Formula; Symmetry; System; Method; Remark; Result
amorphous InGaZnO4; -; "O atom (bonded to 1 Ga and 3 Zn; 3.18 Å from the defect) at interstitial H (charge +1; as a hydroxyl; nearest metals Ga at 2.3 Å, Zn at 2.6 Å, In at 2.8 Å, In at 2.9 Å and In at 3.0 Å)"; HSE06 on r²SCAN geometries; "such values missed their lab check; a learned potential made the glass; includes a lasting rearrangement of the glass"; C_Q (e²qQ/h) of ¹⁷O -1.96 MHz
CHCHO(a) → C2H2(a) + O(a) on the W(110) facet; -; -; optB88-vdW//rev-vdW-DF2; the same calculation in rev-vdW-DF2 missed its lab check; activation energy (Ea) relative to the adsorbed reactant state 0.19 eV
gas-phase DEA reaction HfCl2I + e⁻ → HfCl2⁻ + I; -; -; PBE0-D3(BJ)//ωB97X-D3(BJ); "not checked against measurements; includes a large, rough spin-orbit shift"; 0 K thermochemical limit for the reaction 2.48 eV
adsorbate-free Ir(111); -; "surface Ir atom (bonded to 9 Ir, and to O of the adsorbate; 0.1 Å above the adsorbate-free surface's top heavy atom; one of 3 alike) beside adsorbed atomic O, adsorbate coverage of 0.98 per nm²"; r²SCAN on r²SCAN+rVV10 geometries; -; "Ir Bader charge (ground state) 0.18 e; final-state Bader charge of Ir, including the core-hole charge 0.02 e"
gaseous MgCp; -; name: (cyclopentadienyl)magnesium; binary-encounter-Bethe (BEB) theory on Hartree-Fock orbitals with an ωB97M-V threshold; not checked against measurements; "maximum total EI cross section 14.1 Å²; electron energy at the peak of the ionisation cross section 63 eV"
amorphous oxide of Ga and Zn in the atomic ratio 1:1; -; "Ga atom (bonded to 4 O; 3.79 Å from the defect) at an O vacancy (charge 0; the missing O was bonded to 2 Ga and 1 Zn; nearest metals Zn at 1.6 Å, Ga at 1.6 Å, Ga at 2.7 Å, Zn at 3.7 Å and Ga at 3.7 Å)"; HSE06 on r²SCAN geometries; "such values missed their lab check; a learned potential made the glass"; ⁷¹Ga quadrupole coupling C_Q (eQV_zz/h) 13.0 MHz
gaseous methoxo(methyl)bis(methylcyclopentadienyl)zirconium (Zr(MeCp)2Me(OMe)); -; C atom (bonded to 3 H and Zr), isolated molecule; r²SCAN+rVV10; -; "C–H bond length 1.09 angstrom; C–Zr bond length 2.29 angstrom"
the gas-phase ion-pair formation e⁻ + In(hfac) → In⁺ + hfac⁻ + e⁻; -; hfac: hexafluoroacetylacetonato; r²SCAN-D4//ωB97X-D3(BJ); not checked against measurements; 0 K thermochemical limit for the reaction 6.16 eV
diamond-cubic germanium; Fd-3m, No. 227; interstitial C atom (C_{i}), most stable geometry for each charge state; HSE06; the spin is unsure; "relaxation volume in charge state 0 12.6 Å³; minimum dE_f/dε over defect orientations for biaxial tensile strain in the (001) plane, charge state 0 -150 meV/%; upper bound over defect orientations of the formation energy change per unit tensile biaxial strain in the (001) plane, defect charge 0 79 meV/%; dE_f/dε for uniaxial stress ∥ [110] (ε > 0 in tension, q = 0, min. over orientations) -78 meV/%; strain derivative of the defect formation energy for uniaxial stress along [110] (tensile strain positive), charge state 0, maximum over defect orientations 82 meV/%"
hydroxylated monoclinic HfO2 (-111) facet with 2.3 terminal OH and 2.3 μ-OH groups per nm²; -; "surface Hf atom (bonded to 7 O; 1.5 Å below the adsorbate-free surface's top heavy atom) beside intact adsorbed O3, adsorbate coverage of 0.76 per nm²"; r²SCAN+rVV10; -; "Hf-O bond length (min) 2.11 angstrom; largest bond length d(Hf–O) 2.29 angstrom"
(0001) face of beta-Si3N4 bearing 6.0 chlorine atoms and 6.0 NH groups per square nanometer; -; etch step (*N)2(*NH)SiCl + H2O(g) → (*N)2(*NH)Si(OH) + HCl(g) (H2O replacing Cl), computational cell spanning 1.50 nm² in the surface plane; transition-state theory on RPBE//r²SCAN+rVV10; r2SCAN+rVV10 missed its lab check on barriers; "decadic logarithm of the barrier-crossing frequency per vacant site in s⁻¹ from the gas at 1 Torr and 25 °C -30.4; decadic logarithm of the barrier-crossing frequency per vacant site in s⁻¹ from the gas at 1 Torr and 250 °C -16.7; decadic logarithm of the barrier-crossing frequency per vacant site in s⁻¹ from the gas at 1 Torr and 600 °C -9.2"
an In vacancy with added 3 H near the interface of amorphous HfO2 on amorphous In3GaZn2O8; -; 3.2 Å into the amorphous In3GaZn2O8 from interface 1; HISS; "one site in one model; the same calculation in HSE06 missed its lab check"; Et − Ev (+2/0), a-In3GaZn2O8 1.00 eV
α-cristobalite SiO2(101) with 4.9 F per nm²; -; reaction Si* + F* + HCOOH(g) → Si(HCOO)* + HF(g) at a top Si atom (originally bonded to 3 O and 1 F), 1.63 nm² cell; r²SCAN+rVV10; not checked against measurements; ΔE_rxn for the ligand-uptake step 0.57 eV
bulk tetragonal (P4mm) KNbO3; -; stress-free; r²SCAN+rVV10; not checked against measurements; computed energy band gap 1.98 eV
ReO3Me adsorbed on hydroxylated α-Al2O3(0001), with 15.3 bridging OH per nm²; -; non-dissociative adsorption, θ = 0.73 nm⁻²; r²SCAN+rVV10; -; "shortest bond length between an Re atom of the adsorbate and an O atom of the surface 2.41 angstrom; shortest H···O hydrogen-bond distance (surface O-H donor) 1.86 angstrom; maximum adsorption-induced Re–O bond length change 0.024 angstrom; maximum adsorption-induced Re–C bond length change 0.017 angstrom; maximum adsorption-induced C–H bond length change -0.001 angstrom"
thermal AB-cycle ALD of TaSi2 (A = TaCl5, B = SiH3CH3) on Si-terminated TaSi2(10-12); -; doses: 10 Pa for 2 s then 100 Pa for 10 s, with 5 s purges; a mean-field microkinetic model on rev-vdW-DF2 (worse than guessing on published processes); "this model missed its lab check; some by-products' volatility is assumed; saturation is unsure, as dense layers rebuild the surface; no growth of TaSi2, with solid C favoured; that may be false, as this functional puts deposition too far uphill; not yet steady"; "net GPC (Si, 200 °C) 0.00 atoms/nm²; net GPC (Ta, 200 °C) 0.00 atoms/nm²; net GPC (Si, 300 °C) 0.00 atoms/nm²; net GPC (Ta, 300 °C) 0.00 atoms/nm²"
MoO(OH)Br2(a) → MoO2Br2(a) + H(a) on the Mo(110) facet; -; -; r²SCAN+rVV10//rev-vdW-DF2; this method puts whole depositions too far uphill; reaction energy for separately adsorbed reactants and products -1.09 eV
diamond (carbon); -; C interstitial adjacent to substitutional Mg (C_{i}–Mg_{C}), charge -2, atom: C with 4 C at 1.33 to 1.52 Å, part of the defect; r²SCAN ΔSCF; such values missed their lab check; "C 1s binding energy shift with respect to the pristine bulk -2.68 eV; initial-state C 1s binding-energy shift with respect to the pristine crystal -2.87 eV; screening contribution to the C 1s binding-energy shift with respect to the pristine crystal 0.19 eV"
vacancy-compensated Ca-doped wurtzite Al0.75Sc0.25N (Ca on 6.25% of cation sites, vacancies on 2.08% of N sites); -; fully relaxed Al33Sc12Ca3N47 supercell, one special quasi-random structure; r2SCAN; -; piezoelectrically stiffened longitudinal sound velocity along the c axis 8.71 km s⁻¹
reaction Rh(C2H4)2(acac)* + O* → Rh(CH3C(O)CHC(CH2)O)(C2H4)2* + OH* on Rh(111); -; acac: acetylacetonate; RPBE//rev-vdW-DF2; -; activation barrier from reactants adsorbed at infinite separation 1.05 eV
HCl(ads) on bare monoclinic-phase ZrO2(-111); -; coverage 0.75 per nm², reacted: split into Cl (on Zr) and H (on O), 1 Cl-H bond opened; ωB97M-V//r²SCAN+rVV10; not checked against measurements; energy change on reactive adsorption of the gas-phase molecule (negative if exothermic) -2.23 eV
Si dangling bond backed by two Si and one Ge near the interface of the HfO2/SiO2 stack on Si0.5Ge0.5(001) strained to Si; -; 0.6 Å into the Si0.5Ge0.5 from interface 4, the lower (001) face of Si0.5Ge0.5 against SiO2, total charge 0, reaction: Si• + H2 → Si-H + H; RPBE; "one path at one site in one model; the released atom ends up bonded, not free; the same calculation in HSE06 missed its lab check"; "initial-state energy on the reaction path, measured from the bare neutral dangling bond and isolated H2 0.62 eV; energy of the transition state with respect to the neutral dangling bond plus free H2 1.69 eV; total-energy change from separated reactants to separated products 1.52 eV"
amorphous oxide of In and Ga in the atomic ratio 1:1; -; "Ga atom (neighbours O at 1.85, 1.86 and 1.87 Å; nearest metal In at 3.02 Å; 1.77 Å from the defect) with the most spin in its sphere at an O vacancy holding one H (charge 0; as H on metal; the missing O was bonded to 3 Ga; nearest metals Ga at 1.8 Å, In at 2.0 Å, Ga at 2.7 Å, Ga at 3.3 Å and Ga at 3.4 Å)"; LAK on r²SCAN geometries; "not checked against measurements; a learned potential made the glass; the isotropic part lacks core polarization; this form is never the stable one in HSE06"; "⁶⁹Ga Fermi-contact hyperfine constant 1527 MHz; ⁶⁹Ga principal hyperfine coupling (smallest in magnitude) 1455 MHz; ⁶⁹Ga hyperfine tensor eigenvalue of second-largest magnitude 1457 MHz; largest-magnitude principal value of the ⁶⁹Ga hyperfine tensor 1669 MHz"
Al-terminated CsCl-type NiAl(111) under a thin melt-quenched SiO2 layer; -; layer of 40 atoms per nm², mean of 2 samples, 128 Å² surface cell; LAK + Boltzmann transport; "the same calculation in r2SCAN missed its lab check on pure metals; a learned potential made the layer"; "non-specularity 1 − p of electron scattering (0 if specular) 0.852; thickness-normalised excess resistivity Δρ·d for one surface of a thick film 13.52 μΩ cm nm"
amorphous In-Ga-Zn-O (In:Ga:Zn = 1:3:2); -; "Zn atom (bonded to 4 O; 3.35 Å from the defect) at an O vacancy (charge +2; the missing O was bonded to 1 In and 2 Ga; nearest metals Ga at 2.2 Å, In at 2.6 Å, Ga at 3.0 Å, Zn at 3.4 Å and In at 3.5 Å)"; r2SCAN; "such values missed their lab check; a learned potential made the glass; includes a lasting rearrangement of the glass"; "⁶⁷Zn NQCC (C_Q) 19.2 MHz; EFG asymmetry parameter η 0.49"
an O vacancy near the interface of amorphous HfO2 on amorphous InGa3Zn2O8; -; 2.6 Å into the amorphous InGa3Zn2O8 from interface 2, at a site bonded to 1 Ga + 1 In + 1 Zn; HISS; "one site in one model; one charge is only metastable; the glass itself may hold the carrier; not converged with the cell's size; a lower structure may be missing; the same calculation in HSE06 missed its lab check"; Et − Ev (+2/+1), a-InGa3Zn2O8 4.41 eV
cubic zirconium nitride; -; B at the N position (BN); PBEsol; not checked against measurements; "hydrostatic strain-induced shift in formation energy at ΔV/V = -1.5% 116 meV; hydrostatic strain-induced shift in formation energy at ΔV/V = +1.5% -114 meV; ΔEf at -2% biaxial strain in the (001) plane 255 meV; ΔEf at +2% biaxial strain in the (001) plane -245 meV; formation energy relative to the unstrained crystal at -1% strain under [100] uniaxial stress 51 meV; formation energy relative to the unstrained crystal at +1% strain under [100] uniaxial stress -52 meV"
TiN(111), with a full layer of O in the places of the next N, and H on one O in three; -; "O atom (bonded to Mo, and to Ti of the surface; accepting an H bond from O) of intact adsorbed MoOCl4, coverage 1.08 per nm²"; RPBE ΔSCF on r²SCAN+rVV10 geometries; "not checked against measurements; an idealized termination; a bond of the surface opens"; O 1s binding energy shift relative to O bonded to Mo in gas-phase MoOCl4 (work function of the adsorbate-free surface added) -5.37 eV
3-atom Al cluster on Ru(0001), with a full layer of H in fcc hollows; -; no reaction with the surface; PBEsol; "the same calculation in r2SCAN+rVV10 missed its lab check; rests on an intact structure that is metastable against reacting with the surface; the heaped form may be barely stable, or a saddle"; energy of the heaped or upright form less the flat-lying form 1.32 eV
gaseous phenol; -; "C atom (bonded to H and 2 C; the 2nd highest in binding energy of 3 such; one of 2 alike), isolated molecule"; r²SCAN+rVV10; -; "C–H bond length 1.08 angstrom; C–C bond length 1.39 angstrom"
dissociation of adsorbed HCO into adsorbed CO and H on Ni/Si-terminated NiSi(010) (b < a < c setting); -; -; harmonic transition-state theory on RPBE//rev-vdW-DF2; -; "base-10 logarithm of the forward reaction rate constant in s⁻¹ at 200 °C 1.4; base-10 logarithm of the forward reaction rate constant in s⁻¹ at 300 °C 3.5; base-10 logarithm of the forward reaction rate constant in s⁻¹ at 400 °C 5.0; log10(k_rev/s⁻¹) at 300 °C, per site at unit coverages 2.2"
Hf2Si2O5N2 (amorphous); -; reaction Hf-N + H2O → Hf-OH + H-N of one molecule with one Hf-N bond, at one 2.17 Å bond picked as typical, with the attacked Hf bonded to 3 N and 5 O, and the leaving N to 1 Si and 3 Hf at angles of 90°, 109° and 125° to the bond; r²SCAN+rVV10; "this method missed its lab check on reaction energies; a learned potential made the glass; other bonds change too; the search is unsure in glasses with a metal; the attacked bond doesn't fully break"; "reaction free energy (25 °C, 1 bar of each gas) 0.86 eV; reaction free energy (400 °C, 1 bar of each gas) 1.52 eV; reaction free energy (900 °C, 1 bar of each gas) 2.36 eV"